First-principles data

* trigonal Nb10Si6C in P-31m, #162, neutral Si vacancy, vs. pure elements, 34 atoms/cell: r²SCAN+SOC formation energy 3.47 eV
* tetragonal intermetallic TaRh2Al (100) in I4/mmm, #139, 4.0 Å thick film: hybrid DFT (HSE06) computed band gap 0.00 eV
* tetragonal ZrTiN2H2 in P4mm, #99: DFT-LDA volume 10.0 Å³/atom
* PtCu3Al4 in Im-3m: DFT (PBEsol) (remark: doubtful: two programs disagree under PBEsol) real refractive index (193 nm) 1.427